MgCdSn2O6 (R3), +1% biaxial strain in the (0001) plane, other dimensions held by DFT-PBEsol -> average nearest-neighbor distance 2.085 Å, minimum first-shell distance around Mg 2.102 Å, longest Mg–X distance (X = first-shell neighbor) 2.220 Å